DFT results

Formula, Space group, Method, Result
La₃Sb₂Te, P3̄m1, DFT-r2SCAN, density 6.229 g/cm³; mean distance to the nearest neighbour 3.244 Å; lattice constant a 4.629 Å; lattice constant c 11.32 Å; mean distance from the La site to its 6 nearest neighbours 3.272 Å
La₈P₂Te₄SeS, C2/m, DFT-r2SCAN, density 6.064 g/cm³; mean distance to the nearest neighbour 3.048 Å; lattice constant a 15.16 Å; lattice constant b 8.755 Å; lattice constant c 8.966 Å; β of the conventional cell 124.3 °
CuGe₄Se₃Te₂, I4mm, DFT-r2SCAN, density 6.048 g/cm³; mean distance to the nearest neighbour 2.604 Å; lattice constant a 3.996 Å; lattice constant c 29.09 Å; mean distance from the Cu site to its 6 nearest neighbours 2.799 Å
ordered Cd₀.₁₂₅Zn₀.₈₇₅S, P3m1, DFT-HSE06, density 4.155 g/cm³; mean distance to the nearest neighbour 2.360 Å; lattice constant a 3.870 Å; lattice constant c 25.47 Å; mean distance from the S site to its 4 nearest neighbours 2.377 Å